Simulation summary

Formula & Symmetry & Case & Theory & Result \\
\hline
Sc$_{2}$TiRh$_{5}$B$_{2}$ & P4/mbm & lanthanum-for-scandium substitution ($\mathrm{La_{Sc}}$), 1 out of 8 & r²SCAN & density of states within about 0.4 eV of the Fermi energy 0.308 states/eV per atom \\
CuBC$_{4}$N$_{4}$ & P-43m & lead-for-copper substitution ($\mathrm{Pb_{Cu}}$), 1 out of 4 & vdW-DF2 & total spin magnetic moment of the cell 1 Bohr magnetons; largest atomic spin magnetic moment 0.527 Bohr magnetons \\
LuAlO$_{3}$ & Imma & cadmium-for-aluminum substitution ($\mathrm{Cd_{Al}}$), 1 out of 8 & GGA-PBEsol & total spin magnetic moment of the cell 1 Bohr magnetons; largest atomic spin magnetic moment 0.126 Bohr magnetons \\
Zr5P2Se4 & C2/m & Hf substituting for Zr (site 1 of 3), 1 in 15 & rev-vdW-DF2 & density of states within about 0.4 eV of the Fermi energy 0.344 states/eV per atom \\